Formula, System, Method, Shortest C-Rh distance from the solute [Å], Bader charge of the C solute [e], Voronoi volume of the C solute [Å³]
sigma-5 (210)[001] symmetric tilt grain boundary in fcc Rh with C impurity, "most stable site, one solute atom per 0.81 nm²", r2SCAN, 2.00, -0.59, 9.3